{"compound": "KLaS2", "space_group": "R-3m", "system": "+3% uniaxial strain along [1-100]", "method": "PBEsol", "remark": "without LO-TO splitting", "maximum zone-center phonon frequency (no LO-TO splitting) [cm^-1]": 234}
{"compound": "scandium hafnium sulfide (Sc2HfS4)", "space_group": "Cmmm, No. 65", "method": "SevenNet-0 (machine-learned potential)", "V/N [Å^3/atom]": 19.9}